DFT results

Task: estimate the WC result for the (010) facet of zinc(II) selenide (No. 59) (6.1 Å thick) (remark: doubtful: it includes the strain energy of another functional's geometry).
Answer: E$_{surf}$ 0.32 J/m^2
As measured, ZnSe (F-43m) has a surface energy of 0.6 J/m² ((110) face, fracture energy, fracture experiments).